According to r²SCAN, tetragonal La2Co4Ge3Sb in P4mm has a cell volume per atom of 18.2 Å³ per atom.

According to r²SCAN+U, Ra2MnSiO6 in P21 has a ρ of 6.75 g/cc and an energy relative to competing phases of 28 meV/atom.

At the r²SCAN+rVV10 level, Cs2Ag3F6 in C2/m shows a cell volume per atom of 18.1 Å³ per atom.

At the r²SCAN level, tetragonal VO(AsO4) in P4/n (element: Li) shows an average Li binding energy at interstitial sites of 3.36 eV atom⁻¹, a V_avg for Li intercalation of 3.36 V, a relative volume change on filling with lithium of 9.9 %, a moles of Li atoms taken up per mole of host formula units of 1 and an energy of the Li-filled structure relative to competing phases of 30 meV/atom.

At the PBE+D3 level, monoclinic Si(NH3)H3I in P2_1/m shows a calculated E_g (direct) of 3.84 eV.

According to r²SCAN, tetragonal YOI in P4/nmm has a cell volume per atom of 24.6 Å³ per atom.

At the r²SCAN+rVV10 level, monoclinic Tl2PdI4 in P2_1/c shows a calculated band gap of 0.96 eV.

At the r²SCAN+rVV10 level, monoclinic Cs3FeS5 in C2/m shows a formation enthalpy of -1.02 eV atom⁻¹.

At the r²SCAN+U level, monoclinic CrOF in P2_1/c shows a cell volume per atom of 10.5 Å³ per atom.

At the GGA-PBE level, corundum-type In2S3 shows a formation enthalpy of -0.53 eV atom⁻¹. Experiment gives In2S3 (I41/amd) a formation enthalpy of -355.6 kJ/mol (298 K).

According to HSE06, monoclinic BiGa(BO3)2 in C2 has a formation enthalpy of -2.06 eV atom⁻¹.

According to r²SCAN+D4, monoclinic C2N2S2 in C2 has a formation enthalpy of 0.56 eV atom⁻¹.

According to r²SCAN linear response, orthorhombic PbBiFeS4 in Imm2 has an energy width of the spin-wave dispersion from a linear-response (LR) calculation of 145 meV, a Weiss constant θ from linear-response J_ij of -1134 K and a spin-wave velocity v_sw from linear-response theory of 63.8 km/s.

At the r²SCAN+rVV10 level, tetragonal Zn4BeTe5 in I-4 shows a formation enthalpy of -0.52 eV atom⁻¹.

According to r²SCAN+U, orthorhombic VO in Amm2 has a magnetic moment per atom of 0.00 μB per atom.

At the HSE06 level, monoclinic DyB3O6 in P2_1/c (remark: 4f levels left out) shows a calculated band gap of 6.57 eV.